With r2SCAN meta-GGA, we obtain for tetragonal CuSrLi3N2 (I4_1md) a ΔE(VB1–VB2) of 0.07 eV. Calculations on trigonal Ag2HPO4 (P3_112) with r2SCAN meta-GGA yield a ΔE(VB1–VB2) of 0.03 eV. Calculations on orthorhombic SnInAuS3 (Cmcm) with r2SCAN meta-GGA yield a ΔE(VB1–VB2) of 0.08 eV. Calculations on orthorhombic PaBaNaO4 (Imma) with r2SCAN meta-GGA yield a ΔE(VB1–VB2) of 0.00 eV.